DFT results

compound  space group  case  measured  theory  remark  result
Mg6RhAg2  P-3m1  (0001) surface, 8.7 Å film  -  r2SCAN  doubtful  density of states within about 0.2 eV of the Fermi level 0.470 states/eV per atom
V5Mo  Cmmm  (100) surface, 4.2 Å film  -  r2SCAN  -  density of states within about 0.2 eV of the Fermi level 1.527 states/eV per atom
Ba$_3$LaO$_4$  C2/m  (010) facet, slab thickness = 7.5 Å  -  BEEF-vdW  -  density of states within about 0.2 eV of the Fermi level 0.397 states/eV per atom
SrAuGa$_2$Sn  Imm2  -  -  PBEsol  -  density of states within about 0.2 eV of the Fermi level 0.309 states/eV per atom
Nb4W3Mo2  P-3m1  (10-10) surface, 7.8 Å film  -  r2SCAN  doubtful  density of states within about 0.2 eV of the Fermi level 0.875 states/eV per atom
Zr8N2O  C2/m  (010) surface, 11.5 Å film  -  HSE06  -  density of states within about 0.2 eV of the Fermi level 0.496 states/eV per atom
Ti$_5$Ru  P4/mmm  (110) facet, slab thickness = 4.3 Å  -  r2SCAN  -  density of states within about 0.2 eV of the Fermi level 1.163 states/eV per atom
HfTi$_3$C$_2$N$_2$  R3m  (11-20) facet, slab thickness = 6.1 Å  -  r2SCAN  -  density of states within about 0.2 eV of the Fermi level 0.505 states/eV per atom
Ca$_2$RhZn$_3$  P6$_3$/mmc  (10-10) facet, slab thickness = 13.8 Å  -  HSE06  -  density of states within about 0.2 eV of the Fermi level 0.444 states/eV per atom
Zr$_5$Rh$_4$Cu  P4/mmm  (110) facet, slab thickness = 7.0 Å  -  HSE06  -  density of states within about 0.2 eV of the Fermi level 0.475 states/eV per atom
Ba2MgAu6Al  -  (11-20) film, about 10 Å thick (on the ordered crystal's own axes), with Ag for the outermost Au  -  PBEsol  -  density of states within about 0.2 eV of the Fermi level 0.466 states/eV per atom
HfPtNiIn  -  (110) slab, ca. 9 Å thick  -  rMS-RPBEl  -  density of states within about 0.2 eV of the Fermi level 0.629 states/eV per atom
Co2AgCu  I4/mmm  (100) surface, 5.3 Å film  -  HISS  doubtful  density of states within about 0.2 eV of the Fermi level 0.246 states/eV per atom; spin polarisation near the Fermi level 8.75 %
BiSb$_3$Te$_6$  Imm2  (100) facet, slab thickness = 4.3 Å  -  r2SCAN  doubtful  density of states within about 0.2 eV of the Fermi level 0.385 states/eV per atom
Ba6PN2  C2/m  (010) surface, 6.2 Å film  -  TM  -  density of states within about 0.2 eV of the Fermi level 0.556 states/eV per atom
AuCu$_3$  Pmmm  -  AuCu3 (fcc, Fm-3m): Young's modulus = 114.74 GPa (polycrystal)  PBEsol  -  density of states within about 0.2 eV of the Fermi level 0.297 states/eV per atom; mean Fermi velocity 9.338 10⁵ m/s; shear modulus (Hill average) 45.46 GPa; Young's modulus (Hill average) 125.2 GPa; Poisson's ratio (Hill average) 0.377; longitudinal speed of sound in a polycrystal 4.280 km/s